crystal	symmetry	method	result
CsPb2GaF8	P-1	r2SCAN	EFG tensor eigenvalue Vzz for Ga 3.16 ×10²¹ V/m²; η of the EFG at Ga 0.88; unsigned quadrupole coupling constant (QCC) of Ga 13.1 MHz; frequency of the uppermost Ga NQR line 7.34 MHz
Mg3TiPt4	No. 123	r2SCAN	EFG tensor eigenvalue Vzz for Ti 0.63 ×10²¹ V/m²; η of the EFG at Ti 0.00; unsigned quadrupole coupling constant (QCC) of Ti 3.76 MHz; frequency of the uppermost Ti NQR line 0.805 MHz
TaNb4Sn	No. 12	r2SCAN	EFG tensor eigenvalue Vzz for Ta 20.3 ×10²¹ V/m²; η of the EFG at Ta 0.34; unsigned quadrupole coupling constant (QCC) of Ta 1557 MHz; frequency of the uppermost Ta NQR line 330 MHz; EFG tensor eigenvalue Vzz for Sn -6.25 ×10²¹ V/m²; η of the EFG at Sn 0.06
C3H12Li2N6O7S	C2/c	r2SCAN+rVV10	EFG tensor eigenvalue Vzz for Li 0.029 ×10²¹ V/m²; η of the EFG at Li 0.51; unsigned quadrupole coupling constant (QCC) of Li 0.028 MHz; frequency of the uppermost Li NQR line 0.015 MHz; EFG tensor eigenvalue Vzz for S -0.154 ×10²¹ V/m²; η of the EFG at S 0.93